Computed values

Crystal, Space group, Case, measured, Theory, Remark, EA [eV]
orthorhombic CsI₃(001) slab, Pnma, 10.1 Å film, -, HSE06@PBE, -, 3.8
SnGeSi, C2/m, "(001) surface, 10.6 Å film, hydrogen-capped", -, HSE06 hybrid DFT, -, 3.5
monoclinic NaNbCl₆, P2₁/c, "freestanding sheet, 1 layer", -, DFT-LDA, -, 5.6
BiSbSeTe₂, -, "neutral Se monovacancy (VSe) (next to 1 Bi and 2 Sb) in a sheet, 20-atom cell", -, HSE06@PBE, doubtful, 4.5
trigonal GaBN₂(112̄0) slab, P3m1, 5.7 Å film, -, vdW-DF-cx, -, 3.2
rutile TiO₂(110) slab, -, 13.0 Å film, "TiO2 (rutile, P42/mnm): electron affinity = 3.9 eV (approximate)", r2SCANh, -, 4.9
monoclinic WMoS₂Se₂, Cm, "freestanding sheet, 2 layers", -, r2SCAN meta-GGA, -, 4.1
CsI, -, "(110) film, about 11 Å thick", -, DFT-LDA, -, 2.1
Hf2S2TeSe, -, sheet, -, r2SCAN meta-GGA, -, 5.1
rhombohedral Bi₂Te₃, R3̄m, "freestanding sheet, 2 layers", Bi2Te3 (R-3m): electron affinity = 5.2 eV, PBE+D3(BJ), -, 4.4
rhombohedral BeGePAs(112̄0) slab, R3m, 9.4 Å film, -, BLYP, -, 4.7
tetragonal Na₂HF(110) slab, P4/mmm, 9.4 Å film, -, PBEsol+D3(BJ), -, 0.7
orthorhombic CdHgS₂(100) slab, Pca2₁, 10.8 Å film, -, HSE06@PBE, -, 4.5
cotunnite SrF₂(010) slab, -, 7.5 Å film, -, HSE06@PBE, -, 1.0
tetragonal Ba₂SnO₄(001) slab, I4/mmm, 20.2 Å film, -, DFT (PBEsol), -, 1.5
BN, P-6m2, "sheet, 3 layers", "BN (cubic, F-43m): electron affinity = -0.3 eV", HSE06@PBE, -, 0.8